At the r2SCAN+rVV10 level, PdS₂Br₆ (P1̄, triclinic) (remark: the crystal is unstable) shows a ΔE for Br(s) release of -0.14 eV per Br atom.

According to r2SCAN+rVV10, Fe₂HfBr₁₀ (P1̄, triclinic) has a ΔE for Br(s) release of 0.51 eV per Br atom and a first-step mass loss due to Br release of 7.3 %.

At the r2SCAN+rVV10 level, K₂PdBr₄ (P4/mmm, tetragonal) shows a ΔE for Br(s) release of 0.66 eV per Br atom and a first-step mass loss due to Br release of 31.7 %.

At the DFT-r2SCAN level, Cs₂PdBr₄ (Cmce, orthorhombic) (species: Br, start: crystal) shows a ΔE for Br(s) release of 0.82 eV per Br atom and a first-step mass loss due to Br release of 23.1 %.